[mBJ] sodium rubidium thallium fluoride (NaRb2TlF6) in R-3, rhombohedral, -1.5% biaxial strain in the (0001) plane: computed band-gap energy = 5.90 eV
[rev-vdW-DF2] Rb2GeClBr3 in Immm, orthorhombic: V/N = 35.4 Å^3/atom
[PBEsol] RbK2Cu3Cl6 in C2/m: mean clamped-ion dielectric constant = 2.294, directionally averaged long-wavelength refractive index = 1.514
[HSE06] strontium trisulfide (SrS3) in P-421m, tetragonal: heat of formation = -1.09 eV per atom
[r2SCAN] yttrium gallium hydride (YGaH6) in R-3m, rhombohedral (remark: without LO-TO splitting): highest phonon wavenumber at q = 0 (without LO–TO splitting) = 1637 cm-1
[DD-RSH-CAM] Cs2RbAsF6 in Fm-3m, cubic, -0.8% uniaxial strain along [110]: computed lowest direct bandgap = 8.530 eV
[r2SCAN+D4] Mg2SeI2 in P-3m1, trigonal: computed band-gap energy = 3.07 eV
[PBEsol] potassium lanthanum yttrium oxide (K2LaYO4) in P2/m, monoclinic: computed band-gap energy = 3.51 eV
[LDA] B19 TiPt, +1% biaxial strain in the (001) plane: electronic DOS in a window of about ±0.2 eV centered on the Fermi energy = 1.068 states/eV per atom, mean Fermi velocity ⟨v_F⟩ = 3.227 10⁵ m/s
[r2SCAN] GdRh2In in I4/mmm: electronic DOS in a window of about ±0.4 eV centered on the Fermi energy = 0.433 states/eV per atom, spin polarisation in the vicinity of the Fermi level = 2.74 %, maximum local spin moment = 7.087 μ_B
[HSE06] Ba3Pb2SnS6 in C2: computed band-gap energy = 2.56 eV
[EAM (force field)] intermetallic NiPtCu8 in P4/m, tetragonal, -0.8% biaxial strain in the (001) plane: lowest optical phonon frequency at Γ (imaginary shown as negative) = 114.7 cm-1
[r2SCAN+SOC] ordered Ag2TiSe0.5S0.5Te2 in Cm, monoclinic: heat of formation = -0.49 eV per atom
[PBEsol] zirconium indium arsenide (Zr2InAs) in R3m, rhombohedral: heat of formation = -0.70 eV per atom
[HSE06] intermetallic V5Cu in Cmmm, orthorhombic: V/N = 12.9 Å^3/atom
[DSH] Cs2SeI4 in I4/mmm: computed lowest direct bandgap = 3.738 eV
[LDA] intermetallic MoAl in Fd-3m, cubic: computed band-gap energy = 0.00 eV
[DSH] cesium gold iodide (Cs3Au2I) in P4/mmm, tetragonal: computed band-gap energy = 2.37 eV
[r2SCAN] ordered Mg0.5Cd0.25Zn0.25S in R3m, rhombohedral (remark: without LO-TO splitting): highest phonon wavenumber at q = 0 (without LO–TO splitting) = 376 cm-1
[r2SCAN+D3(BJ)] Ac2SeSBr2 in P-4m2, +0.5% biaxial strain in the (001) plane: static dielectric constant ε_0 = 11.9
[vdW-DF-cx] intermetallic LaGaZn in C2/m, monoclinic: electronic DOS in a window of about ±0.2 eV centered on the Fermi energy = 0.525 states/eV per atom
[MACE-MPA-0 (machine-learned potential)] ordered W1.5Mo1.5Al in Pmm2, orthorhombic: V/N = 15.4 Å^3/atom
[GFN1-xTB (tight binding)] 2H-elemental silver, +2% biaxial strain in the (11-20) plane: lowest optical phonon frequency at Γ (imaginary shown as negative) = 53.09 cm-1
[r2SCAN] Zr4Si2CN in P-3m1, trigonal, -2.25% biaxial strain in the (0001) plane: lattice constant a = 3.219 Å, cell length c = 13.75 Å, mass density = 6.016 g/cm³, mean nearest-neighbor separation = 2.409 Å, shortest Zr–X distance (X in the first shell) = 2.266 Å, maximum first-shell bond length around zirconium = 2.278 Å